crystal	space group	case	method	remark	result	experimental value
orthorhombic TiVSi4	F222	-	LDA (VWN)	-	N(E) within ~0.2 eV of EF 0.322 states/eV per atom	-
monoclinic SnWO5	Pm	-	DFT-r2SCAN	without LO-TO splitting	highest Γ-point phonon frequency 898 1/cm	-
2H-WSe2	-	uniaxial [0001] strain of -2.4%	GW (G₀W₀@PBE)	doubtful	computed energy band gap 0.9 eV	unstrained WSe2 (2H, P63/mmc): band gap 1.2 eV (bulk, indirect)
orthorhombic ZrWTi2Si4	Pmm2	-	PW91	-	N(E) within ~0.2 eV of EF 0.570 states/eV per atom	-
rhombohedral ZrSi3C2Ge2	R3m	at 10 GPa	DFT-PBEsol	-	cell length a 2.995 Å; unit cell dimension c 42.73 Å; ρ 5.173 g/cm^3; avg. NN distance rNN 2.088 Å; d_min(Ge–first shell) 2.413 Å; distance from Ge to its farthest first-shell neighbor 2.604 Å	-
tetragonal ordered Hf0.25Zr0.75C	P4/mmm	biaxially strained by +0.5% in the (001) plane	DFT-PBEsol	-	strain component in the direction normal to (001) -0.211 %	-
monoclinic Al6N3PAs2	Cm	uniaxial [001] strain of -1.5%	PET-OMAD-S (machine-learned potential)	-	strain energy Es 1.405 meV atom⁻¹; σ_uniaxial (tensile > 0) -1.919 GPa	-
orthorhombic Nb7MoN8	Pmm2	-	DFT-PBE	-	cell volume per atom 11 Å^3/atom	-